Q: What does DD-r²SCANH give for Hg_Zn in monoclinic Cd2ZnWO6 (space group P2_1/c) (1-in-4 replacement)?
A: The theoretical largest energy gap near the Fermi level is 3.604 eV and the theoretical HOMO-LUMO gap is 3.604 eV.

Q: What does DD-RSH-CAM give for Pb_Ta in cubic double perovskite strontium aluminum tantalate (1-in-4 replacement) (remark: doubtful: the k-mesh, or the interpolation on it, may be too coarse)?
A: The theoretical largest energy gap near the Fermi level is 5.465 eV.

Task: estimate the HSE06 hybrid DFT result for Bi_Sn in orthorhombic PbSnS3 (space group Pnma) (1-in-8 replacement) (remark: doubtful: a hybrid seldom loses a moment, so this one has probably kept a false state from its start).
Answer: theoretical largest energy gap near the Fermi level 1.279 eV, theoretical HOMO-LUMO gap 0.000 eV, M_tot per cell 0.000 Bohr magnetons and largest atomic spin magnetic moment 0.000 Bohr magnetons
Experiment gives undoped PbSnS3 (orthorhombic, Pnma) a band gap of 1.05 eV.

Task: estimate the DFT (PBEsol) result for monoclinic CsCuCdSe2 (space group C2/m).
Answer: theoretical largest energy gap near the Fermi level 1.674 eV and theoretical HOMO-LUMO gap 1.674 eV